Relaxed structures from a DFT study of interstitial O next to interstitial O in In2O3 (Ia-3)

They can include metastable forms, forms that only their symmetry keeps from distorting, and reference structures, such as a clean host or a free molecule. Many lattices were held, and may come from another functional. Learned potentials proposed many of the starting structures, and made any amorphous part.

A supercell with the defect (32 In and 50 O atoms, charge -2), relaxed in r2SCAN:
82
Lattice="0 10.157 0 0 0 -10.157 -10.157 0 0" pbc="T T T"
In -10.088 5.036 -10.152
In -5.044 5.143 -10.136
In -2.426 7.166 -10.114
O -3.625 3.754 -9.179
O -8.718 6.412 -9.17
O -1.442 8.767 -9.097
O -6.603 1.386 -9.013
O -6.075 8.763 -8.865
O -3.802 0.98 -8.783
O -1.043 1.414 -8.79
O -9.165 3.634 -8.811
O -6.4 4.118 -8.774
O -4.055 6.485 -8.782
O -1.283 5.993 -8.692
O -8.853 9.173 -8.725
In -5.08 2.547 -7.966
In -10.134 7.613 -7.925
In -2.253 0.013 -7.626
In -7.942 5.043 -7.636
In -2.87 5.064 -7.594
In -7.291 10.131 -7.62
In -0.003 2.527 -7.295
In -5.097 7.617 -7.337
O -8.833 0.958 -6.521
O -1.324 4.11 -6.486
O -6.408 6.017 -6.515
O -3.743 9.157 -6.525
O -6.018 1.426 -6.447
O -4.104 3.663 -6.426
O -9.172 6.481 -6.405
O -0.972 8.732 -6.411
O -8.731 3.72 -6.051
O -6.512 8.761 -6.111
O -1.432 1.344 -6.03
O -3.654 6.422 -6.039
In -7.604 2.167 -5.115
In -2.543 2.91 -5.072
In -10.129 5.066 -5.059
In -5.07 5.055 -5.067
In -7.611 7.276 -5.071
In -2.534 7.953 -5.074
In -5.085 10.116 -5.146
In -10.113 10.152 -5.084
O -3.725 1.387 -4.203
O -6.512 3.712 -4.127
O -1.401 6.426 -4.103
O -8.719 8.811 -4.104
O -6.488 0.813 -3.913
O -6.022 6.506 -3.766
O -9.185 1.447 -3.721
O -0.952 3.661 -3.728
O -3.719 4.114 -3.659
O -4.1 8.751 -3.734
O -1.303 9.205 -3.726
O -8.79 6.04 -3.649
In -10.136 7.641 -2.881
In -5.221 2.447 -2.83
In -2.792 0.172 -2.735
In -7.226 5.107 -2.534
In -2.187 5.076 -2.534
In -7.917 0.141 -2.445
In -10.147 2.554 -2.167
In -5.078 7.605 -2.205
O -1.332 1.034 -1.49
O -6.568 1.504 -1.48
O -6.481 9.037 -1.517
O -3.953 1.423 -1.414
O -5.853 3.926 -1.422
O -8.752 4.102 -1.441
O -3.671 6.108 -1.418
O -0.861 6.437 -1.344
O -9.227 8.761 -1.335
O -2.715 8.793 -1.316
O -1.42 3.768 -0.944
O -6.51 6.439 -0.937
O -8.995 1.379 -0.792
O -4.008 8.698 -0.566
In -5.339 0.247 -0.183
In -7.532 2.819 -0.124
In -2.544 2.197 -0.017
In -7.64 7.969 -0.015
In -0.123 10.108 -0.01

A supercell with the defect (32 In and 50 O atoms, charge -2), relaxed in HSE06:
82
Lattice="0 10.157 0 0 0 -10.157 -10.157 0 0" pbc="T T T"
In -10.087 5.034 -10.152
In -5.042 5.142 -10.14
In -2.425 7.169 -10.117
O -3.622 3.756 -9.174
O -8.719 6.409 -9.165
O -1.438 8.768 -9.098
O -6.595 1.378 -9.011
O -6.095 8.758 -8.854
O -3.795 0.993 -8.782
O -1.042 1.413 -8.791
O -9.167 3.638 -8.807
O -6.401 4.105 -8.784
O -4.056 6.484 -8.786
O -1.287 5.999 -8.695
O -8.857 9.165 -8.719
In -5.078 2.545 -7.964
In -10.135 7.612 -7.923
In -2.252 0.012 -7.63
In -7.938 5.039 -7.639
In -2.869 5.065 -7.595
In -7.295 10.129 -7.616
In -0.004 2.528 -7.294
In -5.099 7.618 -7.337
O -8.835 0.963 -6.516
O -1.325 4.106 -6.482
O -6.406 6.02 -6.518
O -3.746 9.158 -6.525
O -6.024 1.424 -6.447
O -4.1 3.666 -6.429
O -9.167 6.477 -6.407
O -0.98 8.732 -6.412
O -8.728 3.72 -6.056
O -6.511 8.763 -6.106
O -1.433 1.344 -6.038
O -3.654 6.423 -6.047
In -7.602 2.167 -5.114
In -2.543 2.909 -5.071
In -10.126 5.065 -5.06
In -5.069 5.055 -5.068
In -7.613 7.276 -5.074
In -2.534 7.951 -5.075
In -5.084 10.119 -5.143
In -10.116 10.152 -5.084
O -3.72 1.384 -4.192
O -6.506 3.709 -4.123
O -1.394 6.429 -4.099
O -8.727 8.806 -4.106
O -6.484 0.821 -3.911
O -6.03 6.501 -3.769
O -9.178 1.445 -3.72
O -0.952 3.662 -3.728
O -3.71 4.119 -3.671
O -8.788 6.042 -3.65
O -4.094 8.748 -3.731
O -1.306 9.202 -3.731
In -10.133 7.643 -2.881
In -5.222 2.444 -2.823
In -2.789 0.165 -2.728
In -7.227 5.102 -2.535
In -2.185 5.079 -2.537
In -7.911 0.147 -2.442
In -10.148 2.552 -2.168
In -5.094 7.603 -2.21
O -1.33 1.035 -1.489
O -6.563 1.503 -1.475
O -6.492 9.036 -1.51
O -3.95 1.422 -1.411
O -5.849 3.931 -1.428
O -8.747 4.092 -1.435
O -3.666 6.119 -1.42
O -0.859 6.434 -1.343
O -9.227 8.765 -1.333
O -2.75 8.822 -1.273
O -1.417 3.768 -0.952
O -6.512 6.439 -0.943
O -8.993 1.377 -0.8
O -4.032 8.699 -0.587
In -5.342 0.247 -0.182
In -7.53 2.809 -0.125
In -2.543 2.199 -0.018
In -7.644 7.966 -0.013
In -0.116 10.113 -0.006

A supercell with the defect (32 In and 50 O atoms, charge -2), relaxed in PBEsol:
82
Lattice="0 10.157 0 0 0 -10.157 -10.157 0 0" pbc="T T T"
In -10.086 5.034 -10.151
In -5.042 5.143 -10.136
In -2.421 7.163 -10.115
O -3.626 3.754 -9.176
O -8.719 6.411 -9.166
O -1.438 8.764 -9.093
O -6.597 1.385 -9.014
O -6.079 8.764 -8.862
O -3.797 0.983 -8.786
O -1.04 1.412 -8.792
O -9.158 3.629 -8.814
O -6.399 4.114 -8.777
O -4.05 6.485 -8.784
O -1.28 5.989 -8.691
O -8.854 9.172 -8.728
In -5.076 2.545 -7.967
In -10.133 7.613 -7.924
In -2.25 0.014 -7.626
In -7.94 5.04 -7.637
In -2.87 5.064 -7.593
In -7.291 10.13 -7.62
In -0.004 2.527 -7.295
In -5.1 7.615 -7.337
O -8.833 0.961 -6.522
O -1.324 4.107 -6.483
O -6.408 6.019 -6.513
O -3.744 9.154 -6.524
O -6.019 1.424 -6.446
O -4.102 3.665 -6.425
O -9.169 6.477 -6.406
O -0.976 8.735 -6.411
O -8.732 3.72 -6.056
O -6.512 8.763 -6.109
O -1.43 1.344 -6.034
O -3.658 6.422 -6.042
In -7.604 2.167 -5.117
In -2.541 2.911 -5.071
In -10.128 5.066 -5.06
In -5.07 5.054 -5.066
In -7.612 7.276 -5.072
In -2.535 7.953 -5.074
In -5.085 10.115 -5.145
In -10.114 10.153 -5.084
O -3.727 1.385 -4.206
O -6.514 3.715 -4.126
O -1.399 6.426 -4.102
O -8.718 8.814 -4.1
O -6.487 0.82 -3.909
O -6.025 6.505 -3.766
O -9.185 1.45 -3.726
O -0.954 3.664 -3.728
O -3.722 4.108 -3.657
O -8.791 6.043 -3.651
O -4.096 8.751 -3.73
O -1.304 9.2 -3.725
In -10.134 7.641 -2.883
In -5.22 2.447 -2.835
In -2.794 0.17 -2.736
In -7.227 5.107 -2.535
In -2.187 5.077 -2.535
In -7.923 0.143 -2.443
In -10.148 2.556 -2.168
In -5.085 7.604 -2.204
O -1.331 1.034 -1.491
O -6.565 1.503 -1.48
O -6.487 9.037 -1.515
O -3.953 1.425 -1.415
O -5.858 3.923 -1.42
O -8.754 4.101 -1.441
O -3.67 6.113 -1.418
O -0.86 6.435 -1.346
O -9.228 8.763 -1.335
O -2.723 8.818 -1.285
O -1.42 3.768 -0.946
O -6.511 6.437 -0.937
O -8.991 1.376 -0.801
O -4.02 8.694 -0.568
In -5.338 0.247 -0.185
In -7.528 2.822 -0.126
In -2.544 2.196 -0.017
In -7.642 7.97 -0.013
In -0.125 10.107 -0.011

A supercell with the defect (32 In and 50 O atoms, charge -2), relaxed in RPBE:
82
Lattice="0 10.157 0 0 0 -10.157 -10.157 0 0" pbc="T T T"
In -10.08 5.034 -10.148
In -5.04 5.149 -10.127
In -2.416 7.153 -10.11
O -3.612 3.759 -9.177
O -8.702 6.409 -9.164
O -1.453 8.763 -9.087
O -6.612 1.391 -9.015
O -6.068 8.764 -8.875
O -3.809 0.971 -8.787
O -1.043 1.421 -8.797
O -9.152 3.617 -8.821
O -6.391 4.124 -8.764
O -4.047 6.493 -8.781
O -1.266 5.98 -8.673
O -8.862 9.178 -8.722
In -5.075 2.547 -7.969
In -10.129 7.612 -7.92
In -2.257 0.016 -7.625
In -7.939 5.041 -7.631
In -2.867 5.063 -7.587
In -7.294 10.131 -7.624
In -0.005 2.526 -7.299
In -5.104 7.614 -7.341
O -8.842 0.956 -6.534
O -1.314 4.109 -6.49
O -6.4 6.016 -6.52
O -3.751 9.15 -6.538
O -6.017 1.433 -6.446
O -4.104 3.654 -6.42
O -9.17 6.488 -6.394
O -0.972 8.724 -6.404
O -8.724 3.724 -6.053
O -6.529 8.764 -6.113
O -1.444 1.335 -6.029
O -3.648 6.415 -6.034
In -5.089 10.108 -5.154
In -7.607 2.165 -5.119
In -2.538 2.912 -5.071
In -10.124 5.064 -5.055
In -5.069 5.054 -5.065
In -7.61 7.277 -5.063
In -2.535 7.952 -5.074
In -10.114 10.152 -5.086
O -3.73 1.383 -4.228
O -6.531 3.726 -4.134
O -1.41 6.416 -4.104
O -8.706 8.824 -4.095
O -6.491 0.806 -3.911
O -6.012 6.52 -3.769
O -9.195 1.464 -3.733
O -0.951 3.651 -3.73
O -4.101 8.746 -3.738
O -1.298 9.203 -3.717
O -3.732 4.102 -3.642
O -8.794 6.041 -3.636
In -5.221 2.452 -2.852
In -10.138 7.64 -2.883
In -2.802 0.178 -2.749
In -7.217 5.113 -2.532
In -2.186 5.071 -2.533
In -7.937 0.141 -2.446
In -10.144 2.558 -2.162
In -5.066 7.606 -2.197
O -1.331 1.032 -1.505
O -6.576 1.512 -1.491
O -8.755 4.11 -1.453
O -6.477 9.038 -1.535
O -3.956 1.436 -1.423
O -5.841 3.922 -1.417
O -3.671 6.105 -1.423
O -0.849 6.439 -1.338
O -9.233 8.753 -1.329
O -2.697 8.798 -1.314
O -1.427 3.774 -0.936
O -6.515 6.437 -0.927
O -8.993 1.372 -0.78
O -3.991 8.7 -0.54
In -5.342 0.253 -0.192
In -7.529 2.836 -0.125
In -2.546 2.196 -0.02
In -7.642 7.976 -0.016
In -0.14 10.099 -0.014
